formula; space group; method; remark; result
indium; I4/mmm; DFT-PBEsol; doubtful; avg. Fermi velocity v_F 14.49 10⁵ m/s
K3Br2I; I4/mmm; DFT-PBEsol; -; E_form -1.76 eV atom⁻¹